Calculated properties

1. Pb/GaN(0001) interface: DFT-r2SCAN interface energy 1.37 J/m²